First-principles data

Crystal, Case, Method, Remark, Center of the conduction-band V d level relative to the valence band edge [eV], Lower edge of the resonant V d level in the CB with respect to the VBM [eV], E_top − E_VBM for the V d level in the conduction band [eV], Fractional occupancy f of the V d resonance in the conduction band [%], Fraction of the conduction-band V d level localized on V [%]
2H polytype of WS2 (P63/mmc) with vanadium replacing 12.5% of the tungsten (2.3×10²¹ dopant atoms per cm³), "ordered uncharged dopants in a bulk layered crystal, r2SCAN+rVV10-optimized lattice of the undoped material, spin-orbit effects ignored", LAK on r2SCAN+rVV10 geometries, not checked against measurements, 1.78, 0.990, 2.65, 0.0, 47